| Formula | Case | Theory | Remark | Result |
|---|---|---|---|---|
| gas-phase dissociative ionization e⁻ + SiMe3F → SiMe3⁺ + F + 2 e⁻ | - | PBE0-D3(BJ)//ωB97X-D3(BJ) | not checked against measurements | thermochemical threshold energy at 0 K 12.84 eV |
| β-trisilicon tetranitride | Ta-on-Si substitution (Ta_Si), energetically preferred configuration in each charge state | DD-r²SCAN | not checked against measurements | transition level above valence band (+1/0) 3.60 eV; pressure coefficient of the transition level's height above the valence band (+1/0) 8 meV/GPa; pressure coefficient of the transition level's depth below the conduction band (+1/0) 6 meV/GPa |
| gas-phase oxidative addition of CH4 to Mo(CO)5 to form MoH(CH3)(CO)5 | - | ωB97X-D3(BJ) | - | Hirshfeld charge on the Mo in the first reactant 0.27 e; C-H distance (reacting bond in the second reactant) 1.10 Å; C-H Mayer bond order (reacting bond in the second reactant) 1.00; Hirshfeld charge on the C in the second reactant -0.17 e |
| the gas-phase dissociative ionization e⁻ + GeH2(NCMe) → GeH2 + MeCN⁺ + 2 e⁻ | NCMe: acetonitrile | r²SCAN-D4//ωB97X-D3(BJ) | not checked against measurements | thermochemical threshold energy at 0 K 12.50 eV |
| the gas-phase reaction SiBr2(CH3)2 → SiBr2CH3 + CH3 | - | a collision-limit estimate on PBE0-D3(BJ) with Lindemann falloff | not checked against measurements | log10 of an upper bound on the rate constant in s⁻¹ (300 °C, in 100 Pa of N2) -14.6 |
| LaF3(0001) | reaction La* + F* + Al(CH3)3(g) → La(CH3)* + AlF(CH3)2(g) at a top La atom (originally bonded to 9 F), 1.33 nm² cell | HSE06-D3(BJ)//r²SCAN+rVV10 | not checked against measurements | reaction energy of the ligand's uptake 0.84 eV |
| amorphous InGaZnO4 (cooled at 270 K/ps) | metal with a share of the trapped electrons at an O vacancy holding one H (charge -1; with two electrons trapped on metals) | LAK on r²SCAN geometries | such values missed their lab check; a learned potential made the glass; most sites may ionize in a larger cell; most sites include a lasting rearrangement of the glass; most sites are probably less stable than at charge +1 | size of the quadrupole coupling C_Q of ⁶⁷Zn (mean over 9 sites where that is Zn) 23.9 MHz; size of the quadrupole coupling C_Q of ⁶⁷Zn (lowest of 9 sites where that is Zn) 14.8 MHz; size of the quadrupole coupling C_Q of ⁶⁷Zn (highest of 9 sites where that is Zn) 44.3 MHz; scatter (1σ) of the size of the quadrupole coupling C_Q of ⁶⁷Zn (over 9 sites where that is Zn) 10.2 MHz |
| e + SiFCl2 → Cl + SiFCl+ + 2e (dissociative ionization, gas phase) | - | CCSD(T)//ωB97X-D3(BJ) | not checked against measurements | thermochemical threshold energy at 0 K 12.81 eV |
| tetragonal HfO2:Y,Ta (P42/nmc, 3.12% Y and 3.12% Ta relative to all cations) | zero external stress, random alloy modelled by one Hf30YTaO64 SQS | r²SCAN | not checked against measurements; the tetragonal cell has distorted in this method | theoretical band gap (counting any defect levels) 4.52 eV |
| an isolated pair of neutral In and Pt atoms | lowest electronic state found, relative to the separate atoms | scalar-relativistic LDA | not checked against measurements | interaction energy (0.9 Å apart) 473.9 eV; interaction energy (1 Å apart) 298.9 eV |
| gas-phase reaction [GeCl2]2 → 2 GeCl2 | - | PBE0-D3(BJ) | not checked against measurements | dissociation enthalpy at 298 K 78.4 kJ/mol; reaction entropy at 298 K and 1 bar 163 J/(mol K) |
| fluorinated α-Al2O3(0001), with 15.3 F per nm² | reaction Al* + 3 F* + Ga(NMe2)3(g) → Al vacancy + AlF2(NMe2)(g) + GaF(NMe2)2(g) at a top Al atom (originally bonded to 3 O and 3 F), 1.37 nm² cell | ωB97M-V//r²SCAN+rVV10 | r2SCAN+rVV10 missed its lab check on which materials etch | overall reaction energy per atom removed 4.84 eV |